Computed values

| Formula | Symmetry | Functional | Atomic volume [Å3/atom] |
|---|---|---|---|
| Sc6Rh2Au | Immm, No. 71 | r²SCAN | 20.3 |